DFT results

Q: What does MACE-MPA-0 (machine-learned potential) give for Cr4FeAl5 (space group No. 123)?
A: The formation energy per atom is -0.06 eV atom⁻¹.

Task: estimate the HSE06 hybrid DFT result for LaIrAs (space group No. 109) (-4.5% [100] uniaxial strain).
Answer: calculated band gap 0.00 eV
In experiments on unstrained LaIrAs (I41md), the band gap is 0 eV (a metal, no gap).

Q: What does GGA-PBEsol give for Cr6SnP (space group No. 200)?
A: The density of electronic states g(E) within roughly 0.2 eV on either side of the Fermi level is 0.894 states/eV per atom, the arithmetic mean of the Voigt and Reuss shear moduli is 102.6 GPa, the Hill-averaged Young's modulus is 260.0 GPa, the elastic stiffness c11 is 337.5 GPa, the elastic stiffness c12 is 110.9 GPa and the elastic stiffness c44 is 96.00 GPa.

Task: estimate the SevenNet-l3i5 (machine-learned potential) result for Sc5RhNi4 (space group No. 123) (remark: without LO-TO splitting).
Answer: top zone-centre optical mode 281 cm⁻¹

Task: estimate the GW (G0W0 from r²SCAN) result for CsInCdCl6 (space group No. 149) (fixed CsGaCdCl6 cell).
Answer: calculated min. direct gap 6.476 eV

Q: What does rMS-RPBEl give for Ru2NiPtSi2 (space group No. 123)?
A: The density of electronic states g(E) within roughly 0.2 eV on either side of the Fermi level is 0.787 states/eV per atom.

Q: What does GGA-PBEsol give for TlCdCrI6 (space group No. 149)?
A: The net spin moment is 0.33 μB/atom.

Q: What does SevenNet-0 (machine-learned potential) give for NbCo2Cu3Al2 (space group No. 156)?
A: The elastic stiffness c44 is 37.58 GPa, the ν (Hill average) is 0.403, the polycrystalline longitudinal sound velocity is 5.378 km s⁻¹, the shear sound speed (polycrystalline) is 2.171 km s⁻¹ and the Debye temperature from elastic constants is 308.5 K.

Task: estimate the r²SCAN+D3(BJ)-ATM result for C2H9N4O4As (space group No. 9) (P = 1.5 GPa).
Answer: volume per atom 8.5 Å³/atom

Q: What does HSE06 hybrid DFT give for AuZn3 (space group No. 25)?
A: The calculated band gap is 0.00 eV.
Measurements on AuZn3 (primitive cubic, Pm-3n) find a band gap of 0 eV (a metal, no gap).

Q: What does HSE06 hybrid DFT give for EuAg4Sn (space group No. 216)?
A: The net spin moment is 1.17 μB/atom.

Q: What does MS-PBEl give for Cs2UO4 (space group No. 65)?
A: The volume per atom is 27.8 Å³/atom.

Task: estimate the AM05+SOC result for CsCl-type YSb (remark: doubtful).
Answer: average Fermi velocity 3.094 10⁵ m/s

Q: What does GGA-PBEsol give for RhCo (space group No. 12)?
A: The minimum Rh–neighbor distance d_min is 2.518 Å.

Task: estimate the r2SCAN meta-GGA result for In2Al3N5 (space group No. 12) ((001) biaxial strain, ε = +1%).
Answer: electron effective mass 0.24 m₀

Task: estimate the HSE06 hybrid DFT result for BaIn6Sn2 (space group P4/mmm).
Answer: formation energy per atom -0.16 eV atom⁻¹